Simulation summary

1. α-Al2O3 [R-3c], C on O's site next to Hf on Al's site, charge 0, C1 symmetry, local vibrational mode: the only one: r2SCAN mode kinetic energy fraction on the defect C 0.76, normalized kinetic energy distribution (KED) weight in the mode for a neighboring Al atom 1.91 Å away from the defect's C 0.07, normalized kinetic energy distribution (KED) weight in the mode for a neighboring Al atom 1.93 Å away from the defect's C 0.02, tilt of the defect C atom's oscillation direction away from the c-axis 42 degrees
2. alpha-GaN, complex of Si at the Ga position and a vacant Ga site, charge -1, C1 symmetry, local vibrational mode: the 2nd highest of 6 found about its light atoms, mostly of atoms other than the defect's Si: r2SCAN (remark: the defect has a further local mode, which wasn't calculated; may lie within the host's longitudinal optical band) normalized kinetic energy distribution (KED) weight in the mode for a neighboring N atom 1.79 Å away from the defect's Si 0.32, fraction of the mode's kinetic energy on an N atom 1.80 Å from the defect's Si (larger fraction of 2 such atoms) 0.20, fraction of the mode's kinetic energy on an N atom 1.80 Å from the defect's Si (smaller fraction of 2 such atoms) 0.12, mode kinetic energy fraction on the defect Si 0.07, kinetic energy fraction of the mode localized on a N atom near the defect 0.06, normalized kinetic energy distribution (KED) weight in the mode for a neighboring N atom 1.69 Å away from the defect's Si 0.03
3. zinc-blende GaP [F-43m], O on P's site next to O on P's site, charge -2, C1 symmetry, local vibrational mode: the 4th highest of 5: r2SCAN (remark: the cell may be too small; may lie within the host's longitudinal optical band) modal KE fraction on the defect O with the smaller d_min(O–Ga) 0.22, fraction of the mode's kinetic energy on a nearby P atom (largest contribution among 3 such atoms) 0.20, fraction of the mode's kinetic energy on the defect O atom that is farther from its nearest Ga 0.15, fraction of the mode's kinetic energy on a nearby P atom (2nd largest contribution among 3 such atoms) 0.08, fraction of the mode's kinetic energy on a nearby P atom (3rd largest contribution among 3 such atoms) 0.06, fractional contribution to the mode kinetic energy from a Ga neighbour 2.02 Å away from the O of the defect 0.03
4. CuAu-I ordered In0.5Ga0.5As [P-4m2], complex of Be at the Ga position and a vacant As site, In and Ga in alternate (001) planes (the real alloy is mostly random), charge +2, Cs symmetry, local vibrational mode: the 3rd highest of 3: r2SCAN mode kinetic energy fraction on the defect Be 0.92, normalized kinetic energy distribution (KED) weight in the mode for a neighboring As atom 2.21 Å away from the defect's Be 0.03, tilt of the defect Be atom's oscillation direction away from the c-axis 51 degrees
5. B1 MgO, complex of B at the Mg position and F at the O position, charge +2, Cs symmetry, local vibrational mode: the 3rd highest of 4, mostly of atoms other than the defect's B and F: r2SCAN fraction of the mode's kinetic energy on an O atom 1.41 Å from the defect's B (larger fraction of 2 such atoms) 0.32, fraction of the mode's kinetic energy on an O atom 1.41 Å from the defect's B (smaller fraction of 2 such atoms) 0.32, normalized kinetic energy distribution (KED) weight in the mode for a neighboring O atom 1.40 Å away from the defect's B 0.29, mode kinetic energy fraction on the defect B 0.04
6. 2H-WS2 [P63/mmc], N on S's site next to a vacancy of S, 2H polytype, at the measured lattice, charge +1, C3v symmetry, local vibrational mode: the 2nd highest of 2: r2SCAN mode kinetic energy fraction on the defect N 0.75, squared amplitude of the normalized mass-weighted eigenvector on a W atom 1.94 Å from the defect N, largest of 3 such values 0.05, squared amplitude of the normalized mass-weighted eigenvector on a W atom 1.94 Å from the defect N, 2nd largest of 3 such values 0.05, fraction of the mode's kinetic energy on a W atom 1.94 Å from the defect's N atom (3rd largest fraction among 3 such atoms) 0.05, tilt of the defect N atom's oscillation direction away from the c-axis 0 degrees
7. wurtzite ZnO, complex of Ag at the Zn position and Li in an interstitial position, charge +1, Cs symmetry, local vibrational mode: the 3rd highest of 5, in a phonon gap: r2SCAN mode kinetic energy fraction on the defect Li 0.45, fraction of the mode's kinetic energy on an O atom 1.84 Å from the defect's Li (larger fraction of 2 such atoms) 0.12, fraction of the mode's kinetic energy on an O atom 1.84 Å from the defect's Li (smaller fraction of 2 such atoms) 0.11, normalized kinetic energy distribution (KED) weight in the mode for a neighboring O atom 1.96 Å away from the defect's Li 0.07, fractional contribution to the mode kinetic energy from a Zn neighbour 2.58 Å away from the Li of the defect 0.03, fractional contribution to the mode kinetic energy from a Zn neighbour 2.46 Å away from the Li of the defect 0.02
8. HfZrO4 [Pc], W on Hf's site next to interstitial O, polar orthorhombic phase, Hf and Zr in alternate (001) planes, charge 0, at a 3-fold site of O, C1 symmetry, local vibrational mode: the highest of 2, mainly a stretch of W-O: r2SCAN mode kinetic energy fraction on the defect O 0.35, normalised kinetic energy distribution (KED) weight in the mode for a neighbouring O atom 2.44 Å away from the defect's O 0.18, normalised kinetic energy distribution (KED) weight in the mode for a neighbouring O atom 2.28 Å away from the defect's O 0.17, kinetic energy fraction of the mode localized on an O atom near the defect 0.06, normalised kinetic energy distribution (KED) weight in the mode for a neighbouring O atom 2.72 Å away from the defect's O 0.05, normalised kinetic energy distribution (KED) weight in the mode for a neighbouring O atom 2.54 Å away from the defect's O 0.02